DFT results

At the BEEF-vdW level, AlInTe3 (C2/m) shows an atomic volume of 36.9 Å³ per atom.

According to HSE, GeSi (Imm2) (under biaxial strain of -1.6% in the (001) plane) has a theoretical minimum direct energy gap of 1.068 eV, an energy relative to the unstrained structure of 6.428 meV atom⁻¹ and an average in-plane stress (tensile positive) of -2.753 GPa.

At the r²SCAN level, Cu4Zn5 (I4/mmm) (pressurized to 16 GPa) shows an atomic volume of 11.4 Å³ per atom.

According to DFT-LDA, wurtzite OZn (P63mc) (under biaxial strain of -1.2% in the (10-10) plane) has an energy relative to the unstrained structure of 1.956 meV atom⁻¹ and an average in-plane stress (tensile positive) of -2.269 GPa.

At the GGA-PBEsol level, NbO4Sc (C2/m) shows an ε_s of 22.1.

According to r²SCAN, CoIrW2 (I4/mmm) has an atomic volume of 13.9 Å³ per atom.

According to HSE, BaInMgSn2 (I-4m2) has a lowest zone-centre optic mode frequency (negative when imaginary) of 42.04 1/cm.

According to TM, B20 PtAl (P213) has a density of states N(E) averaged over approximately E_F ± 0.4 eV of 0.238 states/eV per atom.

According to MACE-MPA-0 (machine-learned potential), As3La3LuSb3Y2 (Cm) has a bulk modulus of 61 GPa.

At the r²SCAN level, NaCl-type MgSe ((001) biaxial strain, ε_∥ = -3%, ε_⊥ = 0) shows a theoretical bandgap energy of 2.41 eV. As measured, unstrained MgSe (zinc blende, F-43m) has a band gap of 4.05 eV (300 K).

At the HSE level, MoNAs (C2/m) shows a density of states N(E) averaged over approximately E_F ± 0.2 eV of 0.293 states/eV per atom.

According to r²SCAN+rVV10, Al3Fe4 (I4/mmm) has a density of states N(E) averaged over approximately E_F ± 0.2 eV of 0.448 states/eV per atom, a spin polarization around the Fermi energy of -19.75 % and a largest on-site spin moment of 2.641 μB.

At the SCAN+rVV10 level, BaGe3Pd (Fmm2) shows an atomic volume of 21.2 Å³ per atom.

At the HSE level, AgMg6Sn (P4/mmm) shows a bulk modulus of 46 GPa.

At the GGA-PBEsol level, Cd6PbTe7 (R3m) shows an atomic volume of 35.7 Å³ per atom.

According to r²SCAN, CsRbTeF6 (P3) (-0.5% biaxial strain in the (0001) plane) has an energy relative to the unstrained structure of 0.123 meV atom⁻¹ and an average in-plane stress (tensile positive) of -0.223 GPa.

At the HSE level, InLaN5Sc3 (Imm2) shows a theoretical bandgap energy of 1.06 eV.

According to PBEsol+DMFT, CuGa3In2O6 (C2/m) (under biaxial strain of +1.5% in the (001) plane) has a maximum dynamically screened moment of a d shell in the paramagnetic state of 0.013 μB, a maximum equal-time d-shell moment of 0.307 μB and a QP mass enhancement of 1.001.

According to PET-OMat-S+D3(BJ) (machine-learned potential), Be4O7S (F-43m) has a bulk modulus of 194 GPa.

According to GGA-PBEsol, CuSiY (P-6m2) has a theoretical bandgap energy of 0.00 eV.

At the SevenNet-0+D3(BJ) (machine-learned potential) level, CuIO6Sr (P312) shows a bulk modulus of 85 GPa.

At the GW (G0W0@HSE06) level, K3NbO9Ta2 (P-3m1) shows a theoretical minimum direct energy gap of 3.734 eV.

At the BEEF-vdW level, Cd3S3TeZn (P3m1) (under biaxial strain of -1.5% in the (0001) plane) (remark: without LO-TO splitting) shows an ω_max(Γ) of 304 1/cm.

At the PBEsol+D3(BJ) level, γ′-GaSe (R-3m) (at 1 GPa) shows a theoretical minimum direct energy gap of 0.744 eV. In experiments on GaSe (phase not stated) at ambient pressure, the smallest direct gap is 2.11 eV (77 K, at zone centre, electroreflectance).